We ran r²SCAN on interstitial He at the C core of the Frank partial of vacancy type in SiC [P63mc] (4H polytype, Burgers vector 1/4[0001], line along ⟨11-20⟩, fault plane (0001), lowest core structure found, one defect per 12.3 Å of line) and found that its nearest-neighbor distance of He at the dislocation core, charge state 0 is 2.12 Å, its Löwdin atomic charge of He at the dislocation core (defect charge state 0) is 0.06 e, its distance from the dislocation core center to the most stable site, q = 0 is 3.1 Å and its excess Voronoi volume, in the undecorated dislocation core, of the lowest-energy site for defect charge 0 is 7.0 %. We ran r²SCAN on strontium substituting for lanthanum paired with silicon substituting for lanthanum (Sr_La–Si_La) in hexagonal La2O3 [#164] (charge 0, C1 but nearly Cs symmetry, local vibrational mode: the 4th highest of 4) and found that its mode kinetic energy fraction on O at 1.66 Å from the defect's Si is 0.30, its mode kinetic energy fraction on O at 1.65 Å from the defect Si atom (higher value of 2 such neighbors) is 0.26, its kinetic energy distribution (KED) fraction for the Si atom in the defect is 0.22, its mode kinetic energy fraction on O at 1.65 Å from the defect Si atom (lower value of 2 such neighbors) is 0.18 and its angle between the c axis and the displacement of the defect Si atom is 12 °. When an ordered monolayer of the aminosilane C10H17NSi (O-H* + R-SiMe2(NMe2) → O-SiMe2R* + HNMe2, R = phenyl) on Si(111), with one OH on each top Si atom (2.61 molecules per nm², 2 per cell) is calculated with rev-vdW-DF2 (remark: this kind of calculation missed its lab check; such tilts were far too large), the mean θ_tilt (tail axis to surface normal) is 42 °. When the reaction IrCp(CO)2* → Ir(CO)2* + (Cp)* on Ir(211) precovered with 7.7 CO per nm² (1.82 nm² cell) is calculated with harmonic transition-state theory on RPBE//rev-vdW-DF2 (remark: the saddle has no imaginary mode on a rigid slab; may be too fast, as any rise to the separated fragments isn't counted), the common logarithm of the reaction probability per surface collision from the gas phase at 300 °C, layer blocking not included is -14.0. We ran DD-r2SCAN on zinc substituting for gallium (Zn_Ga) in monoclinic Ga2O3 (on the Ga site with 4 O neighbours at a mean 1.84 Å, net spin 2 μB at charge +1 and 1 μB at charge 0, in a metastable form at charge 0) (remark: the host also self-traps holes; from an extrapolated curve; such barriers missed their lab check, and real ones can be far lower) and found that its classical activation energy for hole capture at charge 0, from the CC diagram is 0.02 eV. When the aqueous cleavage of the Si-O bond of Si(OH)F2-OH by HF2⁻ with NH4⁺ (3 further explicit waters, etchant at 1 mol/L, its parts already together, associative path) is calculated with ωB97M-V/C-PCM//B3LYP-D4 (remark: this method missed its lab check; in ωB97M-V/SMD it lies below a neighboring minimum, so is no barrier from that side), the TS2 free energy referenced to the free reactants (H-transfer step, T = 25 °C) is 10.4 kJ mol⁻¹. When a Zn atom (neighbours O at 1.88, 1.92, 1.96 and 2.13 Å; nearest metal In at 3.03 Å) in amorphous In-Ga-Zn oxide (In:Ga:Zn = 2:3:1) (defect-free, quenched sample 4) is calculated with r2SCAN ΔSCF (remark: not checked against measurements; a learned potential made the glass), the Zn 2p core-level shift (CLS) from the mean Zn binding energy in the pristine film is 0.12 eV. We ran r2SCAN+rVV10//rev-vdW-DF2 on the reaction HfI4(g) + 2 SiH2I2(g) → HfSi2(s) + 2 H2(g) + 8 I(g) (remark: this method missed its lab check, putting depositions too far uphill) and found that its electronic energy change of the reaction, ΔE is 14.73 eV, its Δ_rG at 200 °C, p_i = 1 bar for every gas is 11.49 eV, its Δ_rG at 300 °C, p_i = 1 bar for every gas is 10.81 eV and its Δ_rG at 400 °C, p_i = 1 bar for every gas is 10.14 eV. When the band of the O-H stretch of weakly hydrogen-bonded OH bonded to Si (one mode per cell) at the reacting site before the step O-H* + O-HfI3* → (O)2HfI2* + HI (earlier: HfI4 binds at O-H and loses I as HI) on OH-terminated amorphous SiO2 (4.1 OH nm⁻²) (1.5 nm² cell) is calculated with PBEsol (remark: not checked against measurements; one small patch, and a learned potential made the glass), the IR intensity per cell with the field normal to the surface is 230 km/mol. We ran HSE06 on r2SCAN geometries on β-Ga2O3 (C2/m) with Mn on 8.33% of the Ga sites (3.2×10²¹ cm⁻³) (periodic array of neutral dopants, site beside 6 O, at the undoped r2SCAN lattice, site symmetry m, no spin-orbit coupling) (remark: not checked against measurements; another form is close in energy, and other methods may prefer it) and found that its band-center energy of the second-lowest Mn d level in the minority-spin conduction band, referenced to the VBM is 7.32 eV, its lowest energy of the second-lowest minority-spin Mn-d-like band in the conduction band above the valence band maximum is 6.89 eV, its E_max of the second-lowest minority-spin Mn d level in the CB, referenced to the valence band maximum is 7.61 eV, its filling of the second-lowest minority-channel Mn d resonance in the conduction band is 0.0 % and its percentage of the second-lowest minority-spin Mn d level in the conduction band localized on Mn is 69 %. When an O atom (bonded to 3 In; 3.08 Å from the defect) at two interstitial H from a split H2 (charge 0; as one H on metal and a hydroxyl; the metals nearest to either H are In at 1.7 Å, In at 2.7 Å, In at 2.8 Å, In at 2.9 Å and In at 3.2 Å) in a-In2O3 is calculated with r²SCAN (remark: such values missed their lab check; a learned potential made the glass; includes a lasting rearrangement of the glass), the ¹⁷O quadrupole coupling constant (C_Q) is 5.79 MHz and the EFG asymmetry parameter η is 0.45. We ran transition-state theory on rev-vdW-DF2//r2SCAN+rVV10 on the etch step CH2F2(g) → CH2F (on 1 Ge) + F (on 1 Si) (CH2F2 breaking its C-F bond) on clean Si0.5Ge0.5(100)-p(2×2) with buckled dimers (1.22 nm² cell) (remark: not checked against measurements; one random arrangement of the alloy) and found that its log10 of the reaction rate per free site in s⁻¹ from the gas phase at 1 Torr and 25 °C is -0.6, its log10 of the reaction rate per free site in s⁻¹ from the gas phase at 1 Torr and 250 °C is 0.3, its log10 of the reaction rate per free site in s⁻¹ from the gas phase at 1 Torr and 600 °C is 1.1, its log10 of the rate constant in s⁻¹ for reaction from the adsorbed state at 25 °C is 6.3 and its log10 of the rate constant in s⁻¹ for reaction from the adsorbed state at 250 °C is 8.5. When the oxidation of the Ge-Ge bond in the Ge(OH)3-GeH3 cluster (a model for germanium) by H2O2 in the presence of NH3 in aqueous medium (3 further explicit waters, etchant at 1 mol/L, its parts already together, multistep oxidation) is calculated with B3LYP-D4/C-PCM (remark: this method missed its lab check; ωB97M-V's barriers for Ge and SiGe are far above those from measured etch rates), the free-energy increase ΔG at 25 °C between the two states identified by ωB97M-V as setting the barrier is 82.4 kJ mol⁻¹. When a shorted Pt(110)/t-ZrO2(100) (P42/nmc)/Pt(110) capacitor (8 cation planes thick, clamped to the polar phase's lattice, pseudocubic indices, fourfold axis in the plane along the polar phase's long axis, fcc Pt strained to fit the film, abrupt single-domain model) is calculated with LDA on r2SCAN+rVV10 geometries (remark: not checked against measurements; the electrode is strained by up to 5.3%; an electrode reconstructed; an electrode reconstructed in the reference capacitor), the total energy referenced to the corresponding polar-phase capacitor is 36 meV per formula unit and the part of the energy relative to the polar capacitor that comes from the two interfaces and the field is 0.03 J m⁻². We ran PBEsol ΔSCF on HSE06 geometries on an O atom (bonded to 3 Al at 1.78 to 1.83 Å; 4.1 Å from the defect's centre; 2.2 Å into the amorphous Al2O3 from the interface) at Sn on Ga's site with added H (charge 0; 1.1 Å into the amorphous InGa3Zn2O8 from the interface) in a stack of a-Al2O3-coated a-InGa3Zn2O8 (remark: atoms' shifts narrowly missed their lab check; one small model of the interface) and found that its E_B − ⟨E_B⟩ for O 1s (average taken inside the amorphous Al2O3 without the defect) is 0.15 eV, its initial-state component of the O 1s binding-energy shift, referenced to the average peak position inside the pristine a-Al2O3 is 0.20 eV and its O 1s binding energy shift arising from final-state effects, relative to the average line inside the amorphous Al2O3 in the absence of the defect is -0.05 eV. When a Zn atom (bonded to 4 O at 1.96 to 1.99 Å) in amorphous InGaZnO_x (In/Ga/Zn molar ratio 1/3/6) (defect-free, quenched sample 7) is calculated with HSE06 on r2SCAN geometries (remark: such values missed their lab check; a learned potential made the glass), the C_Q(⁶⁷Zn) is -12.4 MHz. When Ga on As's site next to interstitial Li in zinc-blende GaAs [F-43m] (in its lowest form at each charge) is calculated with DD-r2SCAN (remark: the spin is unsure), the algebraically smallest eigenvalue of P_ij, the elastic dipole tensor, in the +1 charge state with E_F at the valence-band edge (positive if the crystal expands) is -0.3 eV, the middle of the three eigenvalues of the elastic dipole P, charge state q = +1, Fermi level pinned at the VBM, P > 0 for expansion is 9.1 eV and the elastic dipole tensor, max. principal value (q = +1, E_F at VBM, > 0 for expansion) is 10.8 eV. We ran r²SCAN on hydrogen at an interstitial site (H_i) in bromellite (BeO) (net spin 0 μB at charge +1 and 1 μB at charge 0, in a metastable form at charge +1) (remark: one charge is never the lowest (negative U); such energies were too low in their lab check) and found that its vertical photoionization energy for electron emission from charge state 0 is 7.43 eV and its vertical emission energy for radiative hole capture at charge state 0 is 1.13 eV. We ran ωB97M-V/SMD//B3LYP-D4 with no outer waters on the reaction [MoO2(C6H5O2)2] + C6H6O2 ⇌ [MoO(C6H4O2)(C6H5O2)2] + H2O in aqueous solution (ligand, in any protonation state: catecholate) (remark: not checked against measurements, and ωB97M-V/SMD's mean absolute error on binding constants is 9.3 log units) and found that its log10 equilibrium constant (25 °C) is -2.9 and its standard molar Gibbs energy of reaction at 25 °C is 16.5 kJ mol⁻¹. When atomic F on the Ru/Si-terminated CsCl-type RuSi(110) surface (1.4 F atoms/nm², most stable site) is calculated with rev-vdW-DF2, the F height above the topmost atoms of the clean surface is 2.23 Å, the distance from the fluorine atom to its nearest silicon neighbor is 1.65 Å and the Bader charge on F is -0.85 e. We ran binary-encounter-Bethe (BEB) theory on G0W0 levels//ωB97X-D3(BJ) on gaseous Pt(CO)3(CNMe) (name: tricarbonyl(methyl isocyanide)platinum) (remark: not checked against measurements) and found that its total cross section for ionization by electron impact at 10 eV is 0.780 Å², its total cross section for ionization by electron impact at 12 eV is 1.91 Å², its total cross section for ionization by electron impact at 15 eV is 3.68 Å², its total cross section for ionization by electron impact at 20 eV is 8.04 Å², its total cross section for ionization by electron impact at 30 eV is 15.0 Å² and its total cross section for ionization by electron impact at 50 eV is 21.1 Å². When boron on the nitrogen site paired with aluminum substituting for boron (B_N–Al_B) in h-BN (at the measured lattice, charge -1, spin 1/2, about Cs symmetry, nucleus: B with 3 N at 1.53 to 1.59 Å and 1 B at 1.82 Å, 1.82 Å from the atom with the most spin) is calculated with DD-PBE0 on HSE06 geometries, the a_iso(¹¹B) is -12.9 MHz, the dipolar hyperfine coupling T of ¹¹B (A∥ = a_iso + 2T) is 2.16 MHz, the boron-11 quadrupole coupling constant (QCC) is 0.69 MHz and the local spin population from Voronoi analysis is 0.005 electrons. We ran ωB97M-V//r2SCAN+rVV10 on HNMe2 adsorbed on hydroxylated monoclinic ZrO2(001), with 7.5 bridging OH per nm² (coverage 0.93 per nm², intact) (remark: not checked against measurements) and found that its adsorption energy E_ads (negative = exothermic) is -1.18 eV. We ran PBEsol on wurtzite AlN with 16.7% B and 16.7% Lu on the cation sublattice (stress-free, one quasi-random Al32B8Lu8N48 cell, lowest unconstrained path found for polarization reversal in 48 formula units) (remark: not checked against measurements) and found that its energy barrier for polarization reversal is 47.0 meV per formula unit. When RuOF4(g) + (CH3)2NNH2(g) → RuO(CH3N(CH3)NH)F3(g) + HF(g) is calculated with transition-state theory with Eckart tunneling on PW6B95-D3(BJ)//ωB97X-D3(BJ) (remark: the same calculation in ωB97M-V missed its lab check on rates; in ωB97M-V at 300 °C it's limited by collisions, so only an upper bound; overstated, as the saddle lies below the reactants), the log10(k_∞/cm³ molecule⁻¹ s⁻¹) at 100 °C is -9.5, the log10(k_∞/cm³ molecule⁻¹ s⁻¹) at 200 °C is -9.4, the log10(k_∞/cm³ molecule⁻¹ s⁻¹) at 300 °C is -9.4 and the log10(k_∞/cm³ molecule⁻¹ s⁻¹) at 400 °C is -9.4. We ran rev-vdW-DF2 on CH3OH adsorbed on Ru(0001) precovered with 5.9 CO per nm² (1.02 nm² cell) and found that its closest O(ads)–Ru(surf) contact is 2.23 Å, its C–H bond distance in the adsorbate is 1.10 Å, its C–O bond distance in the adsorbate is 1.45 Å and its O–H bond distance in the adsorbate is 0.99 Å. We ran HSE06 on r2SCAN geometries on an O atom (neighbours Ga at 1.92 Å (which has 4 O), In at 2.10 Å (6 O), In at 2.13 Å (5 O); 2.61 Å from the defect) at interstitial H (charge -1; as H on metal; nearest metals Ga at 1.6 Å, In at 2.9 Å, In at 3.1 Å, Zn at 3.2 Å and In at 3.3 Å) in amorphous InGaZnO_x (In/Ga/Zn molar ratio 10/1/1) (remark: such values missed their lab check; a learned potential made the glass; the structure isn't a minimum in HSE06; usually not the lowest form at this charge) and found that its ¹⁷O quadrupole coupling constant (C_Q) is 5.90 MHz and its EFG asymmetry parameter η is 0.12. When a substrate-free layer, 0.75 nm thick, parallel to the (100) plane of OsAl [#221] (5 atomic layers, both faces Al-terminated) is calculated with PBEsol on rescaled r2SCAN geometries (remark: this method missed its lab check on elements' work functions), the electron work function is 3.10 eV. When the rupture of the Si–Si bond in Si(SiH3)2F-SiH3 (a cluster representing silicon) by hydrolysis in aqueous medium with NH3 as promoter (3 further explicit waters, etchant at 1 mol/L, associative path) is calculated with ωB97M-V/C-PCM//B3LYP-D4 (remark: this method missed its lab check), the maximum Gibbs energy rise from the reactants or any minimum to a later transition state at 25 °C is 52.0 kJ mol⁻¹ and the base-10 logarithm of the per-bond Eyring rate in s⁻¹ at 25 °C and an etchant concentration of 1 mol L⁻¹ is 3.7. When GeTe [R3m] (polar rhombohedral structure, in tension along [10-1-1], other stresses relaxed) is calculated with r²SCAN, the lateral strain ε_lat normal to the plane containing the load axis and [-12-10] at 1% longitudinal tensile strain is -0.2 %, the lateral strain ε_lat normal to the plane containing the load axis and [-12-10] at 2.5% longitudinal tensile strain is -0.5 %, the lateral strain ε_lat normal to the plane containing the load axis and [-12-10] at 5% longitudinal tensile strain is -0.8 %, the lateral strain ε_lat normal to the plane containing the load axis and [-12-10] at 5.6% longitudinal tensile strain is -0.8 %, the lateral strain ε_lat normal to the plane containing the load axis and [-12-10] at 6.2% longitudinal tensile strain is -0.9 % and the lateral strain ε_lat normal to the plane containing the load axis and [-12-10] at 6.9% longitudinal tensile strain is -0.9 %. We ran HSE06 on copper at an interstitial site paired with nitrogen substituting for oxygen (Cu_i–N_O) in α-Al2O3 [#167] (charge -1, spin 1/2, about C1 symmetry, nucleus: Cu with 1 N at 1.93 Å, 3 O at 2.01 to 2.29 Å and 2 Al at 2.12 to 2.25 Å, part of the defect, 2.12 Å from the atom with the most spin) (remark: transition-metal guests' couplings missed their lab check; this charge is never the stable one) and found that its copper-63 hyperfine interaction along the principal axis of weakest coupling is 2488 MHz, its intermediate-magnitude principal value of the ⁶³Cu hyperfine tensor is 2506 MHz, its largest-magnitude principal ⁶³Cu HFCC is 2714 MHz and its core-polarization contribution to the isotropic hyperfine coupling constant of ⁶³Cu is 14.9 MHz. We ran HSE06 on an N atom (bonded to 3 Si at 1.72 to 1.94 Å; 2.5 Å from the defect's centre; 0.8 Å into the amorphous Si3N4 from the interface) at interstitial H (charge -1; 1.0 Å into the Si from the interface) in a stack of Si3N4 on (001)-oriented Si (remark: one small model of the interface) and found that its ground-state IAO charge of N is -1.09 e.